formula & symmetry & system & functional & remark & result \\
\hline
AuCr$_2$GaO$_4$ & C2/m & -1% (001) biaxial strain & DFT (PBEsol) & not the ground state & net magnetization 0.7 μB/atom \\
TaNbC$_2$ & P-6m2 & - & DFT (PBE) & - & minimum optical phonon frequency ω$_{min}$ at the Γ point (imaginary modes negative) 201.5 cm^-1 \\